Computed values

At the a search for surface states (r2SCAN) level, Be2SSe3Zn2 (Pmn21, #31) (face: (1 0 0)) shows a calculated surface band gap of 3.05 eV.